We ran r2SCAN+rVV10 on ordered WSe0.75Te1.25 (space group Cm) and found that its average distance d_avg from Se to the 3 nearest atoms is 2.548 Å.
We ran DFT-PBEsol on manganese incorporated on the nickel sublattice in WNiAl2 (space group Fm-3m) (12.5% Mn doping) and found that its density of states within about 0.4 eV of the Fermi energy is 0.804 states/eV per atom, its spin polarisation of the electronic states near the Fermi level is -1.50 % and its largest on-site spin moment is 2.729 μB.